a Pt adatom on Pd(100) was studied in GGA-PBEsol, where its closest Pd separation at the energetically most favourable adsorption site equals 2.56 Å, its Δz from the clean surface's topmost atom, at the most stable binding site equals 1.60 Å, its Bader charge in the ground-state adsorption site equals -0.17 e and its unsigned Hirshfeld spin moment of the adatom in its ground-state adsorption site equals 0.00 Bohr magnetons.